rigid-ion Morse (force field) predicts that orthorhombic Si2GeO6 in C222, #21 (-2% equibiaxial strain in (001)) has an energy relative to the unstrained cell of 4.959 meV/atom and a mean in-plane stress, positive in tension of -2.687 GPa.